According to r²SCAN+D3(BJ)-ATM, SrBi2ZrO6 (space group R3) (at 8 GPa) has a calculated lowest direct bandgap of 3.494 eV. According to PET-OMAD-S (machine-learned potential), Rb2HgGeSe4 (space group I-42m) has a stiffness matrix element C44 of 6.69 GPa, a Poisson's ratio (Voigt–Reuss–Hill average) of 0.291, an aggregate compressional wave velocity VP of 2.519 km/s, an isotropic aggregate VS of 1.368 km/s and an elastic Debye temperature θD of 148.2 K. According to DD-RSH-CAM, ordered MgSe₀.₅Te₀.₅ (space group R3̄m) has a calculated E_gap of 1.2 eV. According to r2SCAN meta-GGA, Al₄PBiSb₂ (space group P4̄m2) has a calculated E_gap of 0.8 eV.